{"compound": "regular Si-N bond near the nitridated SiO2/4H-SiC interface on either polar face of 4H-SiC", "system": "1.2 Å into the 4H-SiC from interface 2, the C face, (000-1), of 4H-SiC against nitrided SiO2, total charge 0, reaction: among the atoms of Si-N + H2O, a step that breaks O-H and forms N-H and Si-O", "method": "RPBE", "remark": "one path at one site in one model; a more direct path may be much lower; not checked against measurements", "transition-state energy relative to the isolated neutral site and gas-phase H2O [eV]": 2.13}